Computed values

PBEsol predicts that trigonal W2Tc5Ge2 (space group P3m1) has a total magnetic moment per atom of 0.00 Bohr magnetons per atom.
HSE06 predicts that tetragonal K6NaMg7H8F13 (space group P4mm) has a HSE06 hole complexity factor of 1.1, a smallest principal hole effective mass (HSE06) of 0.62 m₀, a smallest HSE06 direct gap between the top two valence bands near the band edge of 0.22 eV, an assured N_v*K* for holes (HSE06) of 1.1 and an assured hole DOS mass m_dh calculated with the HSE06 hybrid functional of 0.96 m₀.
HSE06 gives rhombohedral GaCrF6 (space group R32) (remark: without scattering by spins) a lattice contribution to the a-axis thermal conductivity at 300 K (HSE06 + BTE) of 6.92 W/mK, a lattice contribution to the thermal conductivity along b at 300 K (Boltzmann transport, HSE06 hybrid functional) of 6.92 W/mK, a c-axis lattice thermal conductivity at 300 K from the Boltzmann transport equation with HSE06 of 9.75 W/mK, an average isotopically pure lattice thermal conductivity at 300 K (BTE, HSE06) of 7.87 W/mK and a lattice thermal conductivity along the most conductive direction at 300 K from the Boltzmann transport equation with HSE06 of 9.75 W/mK.
r2SCAN+rVV10 gives orthorhombic Sr3LuBi3 (space group Pnma) a r2SCAN-BTE κ_l ∥ a at 300 K of 0.77 W/mK, a lattice contribution to the thermal conductivity along b at 300 K (Boltzmann transport, r2SCAN meta-GGA) of 1.13 W/mK, a c-axis κ_lat at 300 K from first-principles Boltzmann transport (r²SCAN) of 0.79 W/mK, a mean free path above which phonons carry half of the heat at 300 K (Boltzmann transport, r²SCAN) of 29.2 nm, a mean κ_lat at 300 K with no phonon–isotope scattering (r2SCAN phonon BTE) of 0.90 W/mK and a 4-phonon to total scattering rate ratio for heat-carrying modes (phonon BTE, r2SCAN, 300 K) of 5.7 %.
full matrix elements in PBEsol, on HSE06's bands predicts that AlSi2P (space group R3m) (carriers: electrons) (remark: not converged) has a mobility of electrons from a full-matrix-element calculation of 620 cm²/Vs.
r2SCAN+rVV10, from the optical spectrum gives orthorhombic Sr7LaSi16 (space group Cmmm) a plasma frequency of the Drude term of 4.76 eV.
r2SCAN predicts that marcasite iron ditelluride (space group Pnnm) has a calculated energy band gap of 0.43 eV. Experimentally, it has a band gap of 0.92 eV (marcasite, polycrystal, thermal gap, from data above 600 K).
r2SCAN gives monoclinic CsGa3Se5 (space group P2_1/c) an ε_elec from r2SCAN of 5.12.
HSE06 predicts that orthorhombic LaSiP3 (space group Pna2_1) has a calculated smallest direct band-gap energy E_g,dir of 1.13 eV.
r2SCAN+rVV10 predicts that tetragonal CaSn4Te5 (space group I4/mmm) has a total magnetic moment per atom of 0.00 Bohr magnetons per atom.
isotropic Eliashberg theory in r2SCAN predicts that trigonal Zr4MoTc7 (space group P-3m1) (spin-orbit: if heavy) has a superconducting critical temperature T_c (isotropic Migdal–Eliashberg, r2SCAN, with any spin–orbit coupling correction) of 15.1 K.
r2SCAN predicts that NaSr3Ta4O12 (space group Im-3) has a calculated energy band gap of 0.00 eV.